Computed values

[DD-r²SCAN] diamond (C), pair made of a boron substitutional and a magnesium substitutional, in its lowest form at each charge: acceptor level (0/-) above E_v = 2.27 eV, pressure coefficient of ε(0/-1) − E_V = 2 meV/GPa, d[E_C − ε(0/-1)]/dP = 3 meV/GPa
[HSE06 (relaxed in HSE06)] O interstitial in amorphous In-Ga-Zn-O (In:Ga:Zn = 1:2:1), at a site where it rests at charge 0 as a peroxide ion, with O bonded to Ga at 1.89 Å, Zn at 2.09 Å, and O bonded to Zn at 2.03 Å, In at 2.16 Å (remark: a learned potential made the glass; not checked against measurements, and a related check on crystals missed; one site in one model): transition level (0/2-) above E_v = 1.79 eV
[DD-RSH-CAM] Al₂MgO₄ spinel (Fd3̄m, No. 227), iron at the aluminum position (remark: less sure for a partly filled d or f shell; the host's gap may be too wide; this method missed its lab check): double donor level (2+/+) above E_v = 0.98 eV, double donor level (2+/+) below E_c = 8.26 eV, donor level (+/0) above E_v = 1.45 eV, donor level (+/0) below E_c = 7.78 eV, acceptor level (0/-) above E_v = 6.09 eV, acceptor level (0/-) below E_c = 3.14 eV
[r²SCAN with HSE06 band edges] rhombohedral TiZrPb₂O₆ (R3m, No. 160), chromium interstitial defect (remark: a lower state may be missing; less sure for a partly filled d or f shell; the host's gap is unsure): transition level (5+/4+) above E_v = 0.56 eV, transition level (5+/4+) below E_c = 3.31 eV, transition level (4+/3+) above E_v = 0.97 eV, transition level (4+/3+) below E_c = 2.91 eV, triple donor level (3+/2+) above E_v = 1.94 eV, triple donor level (3+/2+) below E_c = 1.94 eV
[r²SCAN with HSE06 band edges] hexagonal La₂O₃ (P3̄m1, No. 164), tungsten interstitial defect (remark: a lower state may be missing; spin-orbit coupling matters here, and is left out; less sure for a partly filled d or f shell; r2SCAN misplaces the host's 4f levels; an unsure finite-size correction; the host's gap may be too narrow): transition level (6+/4+) above E_v = 2.32 eV, transition level (6+/4+) below E_c = 2.97 eV, transition level (4+/2+) above E_v = 2.90 eV, transition level (4+/2+) below E_c = 2.38 eV
[r2SCAN] alpha-quartz SiO₂ (P3₂21, No. 154), platinum interstitial defect, net spin 0 μB at charge +2 and 1 μB at charge +1 (remark: this method missed its lab check): double donor level (2+/+) above E_v = 1.03 eV, double donor level (2+/+) below E_c = 5.57 eV
[r²SCAN+rVV10 + spin-orbit coupling] Ge_Sn in free-standing monolayer 1T-SnS₂ (remark: one charge is never the lowest in HSE06 (negative U); such values missed their lab check): double donor level (2+/+) above E_v = 0.15 eV, double donor level (2+/+) below E_c = 1.81 eV, defect level ε(+2/+1) with respect to the vacuum level = -6.96 eV, donor level (+/0) above E_v = -0.40 eV, donor level (+/0) below E_c = 2.35 eV, defect level ε(+1/0) with respect to the vacuum level = -7.51 eV
[r2SCAN] monoclinic ZnGaInO₄ (P2/m, No. 10), nitrogen at the oxygen position, with its cations ordered, on the O site with 2 Ga + 2 Zn neighbours at a mean 1.99 Å, net spin 2 μB at charge +3 and 1 μB at charge +2 (remark: one charge is never the lowest (negative U); the spin is unsure; this method missed its lab check): triple donor level (3+/2+) above E_v = 0.14 eV, triple donor level (3+/2+) below E_c = 1.65 eV